DFT results

Q: What does DFT-r2SCAN give for hexagonal Al$_{6}$SrBa$_{4}$ (P$\bar{6}$m2)?
A: The reflectance at 450 nm is 46 %, the reflectance at 550 nm is 49 %, the reflectance at 633 nm is 51 % and the reflectance at 650 nm is 51 %.

Q: What does r²SCAN+rVV10 give for tetragonal ZnCoSrP (P4/nmm)?
A: The reflectance at 450 nm is 49 %, the reflectance at 550 nm is 52 %, the reflectance at 633 nm is 59 % and the reflectance at 650 nm is 59 %.

Q: What does DFT-r2SCAN give for trigonal InAg$_{6}$Ca$_{2}$ (P$\bar{3}$m1)?
A: The reflectance at 450 nm is 78 %, the reflectance at 550 nm is 79 %, the reflectance at 633 nm is 79 % and the reflectance at 650 nm is 79 %.

Task: estimate the DFT-r2SCAN result for tetragonal Sn$_{2}$YBa (P4/mmm).
Answer: reflectance at 450 nm 49 %, reflectance at 550 nm 43 %, reflectance at 633 nm 45 % and reflectance at 650 nm 45 %